DFT (PBEsol) gives Al2STe2 (Imm2) a hole effective mass m_h* harmonically averaged over directions of 0.494 m_e, an isotropic shear modulus μ (Hill approximation) of 16.82 GPa, a Hill-averaged Young's modulus of 41.17 GPa, a ν (Hill average) of 0.224 and a v_L (polycrystal) of 3.445 km s⁻¹.